First-principles data

[r2SCAN] MnRu3Ti4 (P4/mmm, no. 123): EFG Vzz (Mn) = -0.57 ×10²¹ V/m², ηQ(Mn) = 0.00, magnitude of CQ(Mn) = 4.55 MHz, maximum manganese nuclear quadrupole resonance (NQR) frequency = 1.37 MHz
[r²SCAN+rVV10] Bi2Cs3S6Sc (C2/m, no. 12): EFG Vzz (Bi) = -0.91 ×10²¹ V/m², ηQ(Bi) = 0.31, magnitude of CQ(Bi) = 9.31 MHz, maximum bismuth nuclear quadrupole resonance (NQR) frequency = 1.54 MHz, EFG Vzz (Sc) = 0.90 ×10²¹ V/m², ηQ(Sc) = 0.28
[r2SCAN] CuHf2N (Cmcm, no. 63): EFG Vzz (Cu) = 4.97 ×10²¹ V/m², ηQ(Cu) = 0.25, magnitude of CQ(Cu) = 26.4 MHz, maximum copper nuclear quadrupole resonance (NQR) frequency = 13.3 MHz, EFG Vzz (N) = -0.98 ×10²¹ V/m², ηQ(N) = 0.61
[r2SCAN] AlIn5Zr6 (Immm, no. 71): EFG Vzz (Al) = -3.03 ×10²¹ V/m², ηQ(Al) = 0.11, magnitude of CQ(Al) = 10.7 MHz, maximum aluminum nuclear quadrupole resonance (NQR) frequency = 3.21 MHz
[r2SCAN] Li2Ba2Pb7(P4O13)2(P2O7)2 (P-1): EFG Vzz (Li) = 0.129 ×10²¹ V/m², ηQ(Li) = 0.49, magnitude of CQ(Li) = 0.125 MHz, maximum lithium nuclear quadrupole resonance (NQR) frequency = 0.065 MHz, EFG Vzz (Ba) = 8.04 ×10²¹ V/m², ηQ(Ba) = 0.40
[r2SCAN] BCa3N3 (P4/mmm, no. 123): EFG Vzz (B) = -3.49 ×10²¹ V/m², ηQ(B) = 0.00, magnitude of CQ(B) = 3.43 MHz, maximum boron nuclear quadrupole resonance (NQR) frequency = 1.71 MHz
[r2SCAN] Al4Au8Ca (I4/mmm, no. 139): EFG Vzz (Ca) = 2.51 ×10²¹ V/m², ηQ(Ca) = 0.00, magnitude of CQ(Ca) = 2.48 MHz, maximum calcium nuclear quadrupole resonance (NQR) frequency = 0.531 MHz, EFG Vzz (Al) = 1.13 ×10²¹ V/m², ηQ(Al) = 0.47
[r²SCAN+U] CoNb2O9Sr3 (C2/m, no. 12): EFG Vzz (Co) = 10.9 ×10²¹ V/m², ηQ(Co) = 0.10, magnitude of CQ(Co) = 110 MHz, maximum cobalt nuclear quadrupole resonance (NQR) frequency = 23.6 MHz, EFG Vzz (Nb) = 1.07 ×10²¹ V/m², ηQ(Nb) = 0.35
[r2SCAN] ordered Mg2Sn0.5Si0.5 (P4/mmm, no. 123): EFG Vzz (Si) = -0.65 ×10²¹ V/m², ηQ(Si) = 0.00
[r2SCAN] N4TaTi4 (I4/m, no. 87): EFG Vzz (Ti) = -0.68 ×10²¹ V/m², ηQ(Ti) = 0.83, magnitude of CQ(Ti) = 4.04 MHz, maximum titanium nuclear quadrupole resonance (NQR) frequency = 0.801 MHz, EFG Vzz (Ta) = 23.2 ×10²¹ V/m², ηQ(Ta) = 0.00
[r2SCAN] F3PS4Sn3 (R3, no. 146): EFG Vzz (Sn) = -20.3 ×10²¹ V/m², ηQ(Sn) = 0.22, EFG Vzz (P) = -0.31 ×10²¹ V/m², ηQ(P) = 0.00, EFG Vzz (F) = 12.9 ×10²¹ V/m², ηQ(F) = 0.07
[r2SCAN] Cl2KO4Sb3 (Amm2, no. 38): EFG Vzz (K) = 1.07 ×10²¹ V/m², ηQ(K) = 0.61, magnitude of CQ(K) = 1.56 MHz, maximum potassium nuclear quadrupole resonance (NQR) frequency = 0.826 MHz, EFG Vzz (O) = -8.42 ×10²¹ V/m², ηQ(O) = 0.20
[r²SCAN+U] CuF6PbTl2 (P-1, no. 2): EFG Vzz (Tl) = -5.06 ×10²¹ V/m², ηQ(Tl) = 0.51, EFG Vzz (Pb) = -12.1 ×10²¹ V/m², ηQ(Pb) = 0.41, EFG Vzz (Cu) = -23.6 ×10²¹ V/m², ηQ(Cu) = 0.04
[r2SCAN] KZn2(BO3)Br2 (R32): EFG Vzz (O) = -6.34 ×10²¹ V/m², ηQ(O) = 0.88, magnitude of CQ(O) = 3.93 MHz, maximum oxygen nuclear quadrupole resonance (NQR) frequency = 1.06 MHz, EFG Vzz (Br) = 20.2 ×10²¹ V/m², ηQ(Br) = 0.00
[r2SCAN] Fe2InSc2 (C2/m, no. 12): EFG Vzz (In) = -1.42 ×10²¹ V/m², ηQ(In) = 0.67, magnitude of CQ(In) = 26.5 MHz, maximum indium nuclear quadrupole resonance (NQR) frequency = 4.25 MHz
[r2SCAN] BaF2O5TeW (P21/c, no. 14): EFG Vzz (Te) = -49.3 ×10²¹ V/m², ηQ(Te) = 0.02
[r2SCAN] Ga2NbPt (P4/mmm, no. 123): EFG Vzz (Nb) = 1.69 ×10²¹ V/m², ηQ(Nb) = 0.00, magnitude of CQ(Nb) = 13.1 MHz, maximum niobium nuclear quadrupole resonance (NQR) frequency = 2.18 MHz, EFG Vzz (Ga) = 7.51 ×10²¹ V/m², ηQ(Ga) = 0.38
[r2SCAN] CoGa3 (Pnma, no. 62): EFG Vzz (Co) = -1.17 ×10²¹ V/m², ηQ(Co) = 0.99, magnitude of CQ(Co) = 11.9 MHz, maximum cobalt nuclear quadrupole resonance (NQR) frequency = 2.27 MHz
[r2SCAN] InO6ReSr2 (P21/c, no. 14): EFG Vzz (Sr) = 4.48 ×10²¹ V/m², ηQ(Sr) = 0.81, magnitude of CQ(Sr) = 33.0 MHz, maximum strontium nuclear quadrupole resonance (NQR) frequency = 5.20 MHz, EFG Vzz (In) = -5.48 ×10²¹ V/m², ηQ(In) = 0.36
[r2SCAN] Ba2NbO4 (Pnma, no. 62): EFG Vzz (Nb) = -15.5 ×10²¹ V/m², ηQ(Nb) = 0.52, magnitude of CQ(Nb) = 120 MHz, maximum niobium nuclear quadrupole resonance (NQR) frequency = 19.5 MHz
[r2SCAN] Al5Pd3Y2 (Ibam, no. 72): EFG Vzz (Y) = 3.77 ×10²¹ V/m², ηQ(Y) = 0.09
[r2SCAN] GdBe2B4O8(BO3) (Pna21): EFG Vzz (Gd) = -15.8 ×10²¹ V/m², ηQ(Gd) = 0.97, magnitude of CQ(Gd) = 484 MHz, maximum gadolinium nuclear quadrupole resonance (NQR) frequency = 278 MHz
[r2SCAN] CsHgAlF6 (Imma): EFG Vzz (Cs) = 3.08 ×10²¹ V/m², ηQ(Cs) = 0.62, magnitude of CQ(Cs) = 0.256 MHz, maximum cesium nuclear quadrupole resonance (NQR) frequency = 0.053 MHz, EFG Vzz (Al) = 1.82 ×10²¹ V/m², ηQ(Al) = 0.03
[r2SCAN] Ga2MnV (P4/mmm, no. 123): EFG Vzz (V) = -0.32 ×10²¹ V/m², ηQ(V) = 0.00, magnitude of CQ(V) = 0.407 MHz, maximum vanadium nuclear quadrupole resonance (NQR) frequency = 0.087 MHz, EFG Vzz (Mn) = 2.56 ×10²¹ V/m², ηQ(Mn) = 0.00
[r²SCAN+rVV10] C9H19ClN2O2S2Si (Pc): EFG Vzz (Si) = 5.93 ×10²¹ V/m², ηQ(Si) = 0.99, EFG Vzz (Cl) = 1.50 ×10²¹ V/m², ηQ(Cl) = 0.99, magnitude of CQ(Cl) = 2.96 MHz, maximum chlorine nuclear quadrupole resonance (NQR) frequency = 1.71 MHz
[r²SCAN+rVV10] C18H18INOS (P-1, no. 2): EFG Vzz (I) = 1.77 ×10²¹ V/m², ηQ(I) = 0.98, magnitude of CQ(I) = 29.5 MHz, maximum iodine nuclear quadrupole resonance (NQR) frequency = 7.83 MHz
[r2SCAN] BaPdRhSi2 (I-4m2, no. 119): EFG Vzz (Ba) = -9.68 ×10²¹ V/m², ηQ(Ba) = 0.00, magnitude of CQ(Ba) = 55.3 MHz, maximum barium nuclear quadrupole resonance (NQR) frequency = 27.6 MHz, EFG Vzz (Rh) = -1.91 ×10²¹ V/m², ηQ(Rh) = 0.00
[r²SCAN+U] NbO4Ti (Cmmm, no. 65): EFG Vzz (Ti) = 1.97 ×10²¹ V/m², ηQ(Ti) = 0.67, magnitude of CQ(Ti) = 11.8 MHz, maximum titanium nuclear quadrupole resonance (NQR) frequency = 2.40 MHz, EFG Vzz (Nb) = 1.61 ×10²¹ V/m², ηQ(Nb) = 0.68
[r2SCAN] YCo5P3 (Cmcm): EFG Vzz (Y) = -0.92 ×10²¹ V/m², ηQ(Y) = 0.90
[r2SCAN] Mn3NPt antiperovskite: EFG Vzz (Mn) = -7.73 ×10²¹ V/m², ηQ(Mn) = 0.00, magnitude of CQ(Mn) = 61.7 MHz, maximum manganese nuclear quadrupole resonance (NQR) frequency = 18.5 MHz, EFG Vzz (N) = -0.92 ×10²¹ V/m², ηQ(N) = 0.00
[r²SCAN+rVV10] Cs4CdBi2 (R-3m): EFG Vzz (Cd) = -26.7 ×10²¹ V/m², ηQ(Cd) = 0.00, EFG Vzz (Bi) = 40.7 ×10²¹ V/m², ηQ(Bi) = 0.00, magnitude of CQ(Bi) = 415 MHz, maximum bismuth nuclear quadrupole resonance (NQR) frequency = 69.2 MHz
[r2SCAN] K3BiHg2O6 (C2/m): EFG Vzz (Bi) = -50.1 ×10²¹ V/m², ηQ(Bi) = 0.05, magnitude of CQ(Bi) = 511 MHz, maximum bismuth nuclear quadrupole resonance (NQR) frequency = 85.2 MHz